Computed values

monoclinic ZrO2, carbon-yttrium pair (C_O–Y_Zr), q = +3, 3-coordinate O site, point group C1 by HSE06 at r²SCAN's lattice -> average C–O bond length over 2 bonds to the defect C 1.303 Å